Simulation summary

- amorphous SiO2 with 4.1 OH per nm², band of the Mo-Cl stretch of Cl bonded to Mo (one mode per cell) at the reacting site before the step O-H* + (O)2MoCl3* → (O)3MoCl2* + HCl (earlier: MoCl5 binds at O-H and loses Cl as HCl, then the grafted group loses Cl as HCl to another O-H), 1.5 nm² cell: r2SCAN+rVV10 (remark: one small patch, and a learned potential made the glass) average bond length for the stretching mode 2.245 angstrom